[r2SCAN] Cu2Mg4Zn (space group R-3m, #166): ⟨q_Bader⟩(Mg) = 1.47 e, ⟨q_Bader⟩(Cu) = -2.29 e, ⟨q_Bader⟩(Zn) = -1.32 e
[r2SCAN] Cr5As4 (space group I4/m): ⟨q_Bader⟩(Cr) = 0.77 e, ⟨q_Bader⟩(As) = -0.97 e
[r2SCAN+U+rVV10] Ag4Cl7Cu (space group Cm, #8): ⟨q_Bader⟩(Ag) = 0.71 e, ⟨q_Bader⟩(Cu) = 0.99 e, ⟨q_Bader⟩(Cl) = -0.55 e
[r2SCAN] AcZn2AlSi (space group Imm2): ⟨q_Bader⟩(Ac) = 1.59 e, ⟨q_Bader⟩(Zn) = -0.51 e, ⟨q_Bader⟩(Al) = 0.95 e, ⟨q_Bader⟩(Si) = -1.52 e
[r2SCAN] antiperovskite OSnYb3: ⟨q_Bader⟩(Yb) = 1.25 e, ⟨q_Bader⟩(Sn) = -2.24 e, ⟨q_Bader⟩(O) = -1.51 e
[r2SCAN+rVV10] P2PdRb4S8 (space group P-1, #2): ⟨q_Bader⟩(Rb) = 0.83 e, ⟨q_Bader⟩(Pd) = 0.34 e, ⟨q_Bader⟩(P) = 1.64 e, ⟨q_Bader⟩(S) = -0.87 e
[r2SCAN] Ba3O9Te2 (space group R-3c, #167): ⟨q_Bader⟩(Ba) = 1.65 e, ⟨q_Bader⟩(Te) = 3.28 e, ⟨q_Bader⟩(O) = -1.28 e
[r2SCAN] dysprosium nickel borocarbide (space group I4/mmm, #139): ⟨q_Bader⟩(Dy) = 1.77 e, ⟨q_Bader⟩(Ni) = -0.13 e, ⟨q_Bader⟩(B) = 0.48 e, ⟨q_Bader⟩(C) = -2.47 e
[r2SCAN] V5Mn (space group C2/m): ⟨q_Bader⟩(V) = 0.19 e, ⟨q_Bader⟩(Mn) = -0.96 e
[r2SCAN+rVV10] Br5ClPu (space group Cm, #8): ⟨q_Bader⟩(Pu) = 2.08 e, ⟨q_Bader⟩(Br) = -0.29 e, ⟨q_Bader⟩(Cl) = -0.64 e
[r2SCAN] CoIn2Pt9 (space group P4/mmm, #123): ⟨q_Bader⟩(Co) = 0.81 e, ⟨q_Bader⟩(Pt) = -0.34 e, ⟨q_Bader⟩(In) = 1.14 e
[r2SCAN+rVV10] Cl3FRb4 (space group Cmmm, #65): ⟨q_Bader⟩(Rb) = 0.86 e, ⟨q_Bader⟩(Cl) = -0.84 e, ⟨q_Bader⟩(F) = -0.89 e
[r2SCAN+rVV10] Br3Gd2N (space group P-1, #2): ⟨q_Bader⟩(Gd) = 1.94 e, ⟨q_Bader⟩(N) = -1.71 e, ⟨q_Bader⟩(Br) = -0.73 e
[r2SCAN] Al3BaZn3 (space group P2_1/m, #11): ⟨q_Bader⟩(Ba) = 1.15 e, ⟨q_Bader⟩(Zn) = -0.87 e, ⟨q_Bader⟩(Al) = 0.49 e
[r2SCAN] Pd3Pt4V (space group I4/mmm, #139): ⟨q_Bader⟩(V) = 1.44 e, ⟨q_Bader⟩(Pd) = 0.02 e, ⟨q_Bader⟩(Pt) = -0.37 e
[r2SCAN+rVV10] Br16Ca5Cd3 (space group Cm, #8): ⟨q_Bader⟩(Ca) = 1.56 e, ⟨q_Bader⟩(Cd) = 1.09 e, ⟨q_Bader⟩(Br) = -0.69 e